Simulation summary

| crystal | space group | case | method | remark | result |
|---|---|---|---|---|---|
| tetragonal Zn2GeO4 | I-42d | (110)-oriented surface, 10.1 Å thick film | PBEsol | - | average nearest-neighbor distance ⟨d_NN⟩ 1.795 Å; film thickness t from the outermost nuclear positions 9.885 Å; minimum distance between any two atoms 1.709 Å |
| half-Heusler NbFeSb | - | (110)-oriented surface, 12.6 Å thick film | r2SCAN | doubtful | average nearest-neighbor distance ⟨d_NN⟩ 2.471 Å; film thickness t from the outermost nuclear positions 10.85 Å; minimum distance between any two atoms 2.340 Å |
| trigonal Pd-Au-Sn compound PdAuSn2 | P-3m1 | (10-10)-oriented surface, 3.7 Å thick film | PBE | - | average nearest-neighbor distance ⟨d_NN⟩ 2.710 Å; film thickness t from the outermost nuclear positions 1.948 Å; minimum distance between any two atoms 2.689 Å |
| tetragonal Ga2AlP2As | I-4m2 | (100)-oriented surface, 7.8 Å thick film | PBEsol | - | average nearest-neighbor distance ⟨d_NN⟩ 2.353 Å; film thickness t from the outermost nuclear positions 6.352 Å; minimum distance between any two atoms 2.322 Å |
| hexagonal WSiC2 | P63mc | (11-20)-oriented surface, 6.2 Å thick film | PBE | - | average nearest-neighbor distance ⟨d_NN⟩ 1.893 Å; film thickness t from the outermost nuclear positions 4.801 Å; minimum distance between any two atoms 1.806 Å |
| Sc2TaNbN4 | P-6m2 | (11-20) surface, 6.2 Å film | PBE | - | average nearest-neighbor distance ⟨d_NN⟩ 2.076 Å; film thickness t from the outermost nuclear positions 4.581 Å; minimum distance between any two atoms 1.958 Å |
| Sc4AlN5 | C2/m | (100) surface, 4.5 Å film | PBE | - | average nearest-neighbor distance ⟨d_NN⟩ 1.970 Å; film thickness t from the outermost nuclear positions 3.009 Å; minimum distance between any two atoms 1.896 Å |
| trigonal ordered Mg0.25Cd0.25Zn0.5S | P3m1 | (11-20)-oriented surface, 7.8 Å thick film | PBEsol | - | average nearest-neighbor distance ⟨d_NN⟩ 2.330 Å; film thickness t from the outermost nuclear positions 6.647 Å; minimum distance between any two atoms 2.234 Å |
| Ti2GaSi | Pmc21 | (010) surface, 5.1 Å film | PBE | - | average nearest-neighbor distance ⟨d_NN⟩ 2.599 Å; film thickness t from the outermost nuclear positions 5.075 Å; minimum distance between any two atoms 2.553 Å |
| monoclinic ordered BiSbSe0.5Te2.5 | Cm | sheet, 2-layer | PBE+D3(BJ) | - | average nearest-neighbor distance ⟨d_NN⟩ 3.030 Å; distance between the outermost atomic planes 17.50 Å; average layer spacing d_avg 10.03 Å |
| hexagonal tungsten nitride (WN) | P63mc | (10-10)-oriented surface, 7.5 Å thick film | PBEsol | - | average nearest-neighbor distance ⟨d_NN⟩ 1.972 Å; film thickness t from the outermost nuclear positions 5.926 Å; minimum distance between any two atoms 1.917 Å |
| VNbO4 | I-4m2 | (100) surface, 5.8 Å film | PBEsol | - | average nearest-neighbor distance ⟨d_NN⟩ 1.882 Å; film thickness t from the outermost nuclear positions 4.912 Å; minimum distance between any two atoms 1.748 Å |
| Mo2S3Te | Cm | sheet, 1 layer | r²SCAN+D3(BJ) | - | average nearest-neighbor distance ⟨d_NN⟩ 2.448 Å; distance between the outermost atomic planes 3.995 Å; lattice constant a 3.260 Å; cell parameter along the b axis 11.20 Å |
| monoclinic Bi3SbSeTe5 | Cm | sheet, 3-layer | PBE+D3(BJ) | - | average nearest-neighbor distance ⟨d_NN⟩ 3.003 Å; distance between the outermost atomic planes 27.79 Å; average layer spacing d_avg 10.09 Å |
| trigonal NbWCN | P3m1 | (11-20)-oriented surface, 8.8 Å thick film | PBE | - | average nearest-neighbor distance ⟨d_NN⟩ 2.129 Å; film thickness t from the outermost nuclear positions 7.294 Å; minimum distance between any two atoms 2.024 Å |
| cubic palladium telluride (PdTe2) | Pa-3 | (111)-oriented surface, 3.8 Å thick film | r2SCAN | - | average nearest-neighbor distance ⟨d_NN⟩ 2.879 Å; film thickness t from the outermost nuclear positions 1.846 Å; minimum distance between any two atoms 2.879 Å |